In experiments on GaSe (phase not stated), the electron affinity is 3.35 eV. Calculations on a 2D sheet of beta-gallium selenide in P63/mmc, hexagonal (1 layer) with HSE06@PBE yield an electron affinity (EA) of 3.46 eV. Calculations on the Ga4GeS8(110) surface in C2/m, monoclinic (7.0 Å film) with PBE+D3(BJ) (remark: doubtful: the cells may differ in a second way, such as a distortion that only some of them made, so their differences needn't come from the stated change) yield an electron affinity (EA) of 4.32 eV. Calculations on the silver carbonate(001) surface in P21/m, monoclinic (9.8 Å film) with PBE yield an electron affinity (EA) of 5.00 eV. Calculations on the (11-20) surface of Al3NPAs in P3m1 (5.5 Å film) with PBEsol yield an electron affinity (EA) of 4.65 eV. Calculations on the (110) surface of PbSnTe2 in P4/mmm (16.2 Å film) with RPBE yield an electron affinity (EA) of 3.69 eV. Calculations on the (010) surface of orthorhombic CsPbBr3 in Pnma (4.5 Å film) with PBEsol yield an electron affinity (EA) of 2.54 eV. Calculations on the RbYS2(11-20) surface in R-3m, rhombohedral (4.1 Å film) with LAK yield an electron affinity (EA) of 2.08 eV. Calculations on a 2D sheet of ordered In0.75Ga0.25Se in Cm, monoclinic (1 layer) with HSE06@PBE (remark: doubtful) yield an electron affinity (EA) of 4.02 eV.